- α-cristobalite SiO<sub>2</sub>(101) at a surface fluorine density of 4.9 nm⁻², ligand transfer F* + SiHCl(CH3)2 → Cl* + SiHF(CH3)2, which hands Cl to a top Si atom (originally bonded to 3 O and 1 F), A = 1.63 nm² per surface cell: HSE06-D3(BJ)//r2SCAN+rVV10 (remark: not checked against measurements) adsorption energy E<sub>ads</sub> prior to reaction, with negative values for exothermic adsorption -0.45 eV, energy of reaction between the separated reactants and the separated products 0.12 eV, final-state energy before desorption, relative to the separated reactants -0.19 eV, ΔE<sub>des</sub> of the gaseous product 0.30 eV
- a-InGaZnO<sub>4</sub> (cooling rate 3 K/ps), O atom (bonded to 1 In, 1 Ga and 1 Zn; 3.59 Å from the defect) at an O vacancy (charge 0; the missing O was bonded to 3 In and 1 Zn; nearest metals Zn at 1.7 Å, In at 1.8 Å, In at 2.6 Å, In at 3.1 Å and In at 3.3 Å): HSE06 on r2SCAN geometries (remark: such values missed their lab check; a learned potential made the glass) NQCC C_Q for ¹⁷O 5.54 MHz